Within DFT (PBE), SnGe2S3 [P4/mmm] (remark: doubtful: it includes the strain energy of another functional's geometry) is found to have a formation energy from the elements of -0.26 eV/atom.
Within PET-OMAD-S+D3(BJ) (machine-learned potential), WMo3S8 [P-6m2] is found to have a formation energy from the elements of -1.08 eV/atom.
Within SCAN, NaInSi$_{2}$O$_{6}$ [C2/c] (remark: doubtful: it includes the strain energy of another functional's geometry) is found to have a formation energy from the elements of -2.69 eV/atom.
Within DFT (PBE), MgSnSb2 [Ima2] is found to have a formation energy from the elements of -0.05 eV/atom.
Ba$_{2}$SrZr$_{3}$O$_{9}$ [Cmmm] was studied in DFT (PBE) (remark: doubtful: it includes the strain energy of another functional's geometry), where its formation energy from the elements equals -3.26 eV/atom.
Within r2SCAN+rVV10, Sn2BiNbO6 [Amm2] is found to have a formation energy from the elements of -1.79 eV/atom.
Within SevenNet-0 (machine-learned potential), Zr$_{3}$Mo$_{2}$CrN$_{6}$ [P3m1] (remark: not the ground state) is found to have a formation energy from the elements of -0.85 eV/atom.
Within DFT (r2SCAN), FeSb$_{2}$ [Pnnm] (relaxed from the Pnnm structure) (remark: doubtful: it includes the strain energy of another functional's geometry) is found to have a formation energy from the elements of 0.15 eV/atom. Experimentally, it has a formation enthalpy of -15.1 kJ/mol (298 K).
Within DFT (PBE), ZrNbSi2 [Pmmm] (remark: doubtful: it includes the strain energy of another functional's geometry) is found to have a formation energy from the elements of -0.43 eV/atom.
Within DFT (PBEsol), ordered Sn$_{0.5}$Si$_{0.5}$C$_{4}$ [P1] (ordered P1 structure with 80% unlike-atom pairs) is found to have a formation energy from the elements of 0.76 eV/atom.
La$_{3}$GdO$_{4}$Cl$_{4}$ [Pmm2] was studied in PBE+U, where its formation energy from the elements equals -3.58 eV/atom.
NiCdO$_{4}$ [Amm2] was studied in DFT-LDA, where its formation energy from the elements equals -0.69 eV/atom.
Sb$_{2}$O$_{3}$ [P$\bar{4}$2$_{1}$c] was studied in DFT (PBEsol), where its formation energy from the elements equals -1.37 eV/atom. Measurements on Sb4O6 (senarmontite, Fd-3m) find a formation enthalpy of -344.3 kcal/mol, or -1.493 eV/atom (298 K).
CdGeAs2 [Aem2] was studied in SCAN (remark: doubtful: it includes the strain energy of another functional's geometry), where its formation energy from the elements equals -0.08 eV/atom. When CdGeAs2 (I-42d) is measured, the formation enthalpy is -64.8 kJ/mol.
Within PET-OMat-S (machine-learned potential), Nb$_{3}$Pt$_{3}$SnGeSi$_{2}$ [Pm] (remark: doubtful: it relaxed to a cell whose proportions differ from the given one's by over 8%) is found to have a formation energy from the elements of -0.40 eV/atom.
CoCu [I41/amd] was studied in MACE-MPA-0 (machine-learned potential), where its formation energy from the elements equals 0.15 eV/atom.
HfSi$_{6}$C$_{7}$ [R3m] was studied in SevenNet-0+D3(BJ) (machine-learned potential), where its formation energy from the elements equals -0.27 eV/atom.
Within MACE-MPA-0 (machine-learned potential), ordered InP$_{0.5}$As$_{0.5}$ [R$\bar{3}$m] is found to have a formation energy from the elements of -0.02 eV/atom.
Within PET-MAD-S 1.6 (machine-learned potential), Li$_{2}$PbGeSe$_{4}$ [I$\bar{4}$] is found to have a formation energy from the elements of -0.77 eV/atom.
Hf$_{3}$GeO$_{8}$ [Cm] was studied in MACE-MPA-0+D3(BJ) (machine-learned potential), where its formation energy from the elements equals -3.18 eV/atom.
Within DFT-LDA, SnSi3O8 [C2] is found to have a formation energy from the elements of -2.63 eV/atom.
NbSi$_{4}$C$_{5}$ [I$\bar{4}$m2] was studied in DFT (PBE), where its formation energy from the elements equals -0.05 eV/atom.
Within PET-OMAD-S (machine-learned potential), Sc$_{5}$AlN$_{6}$ [R32] is found to have a formation energy from the elements of -1.83 eV/atom.
Within DFT-LDA, MgCdZn2O4 [P3m1] is found to have a formation energy from the elements of -1.85 eV/atom.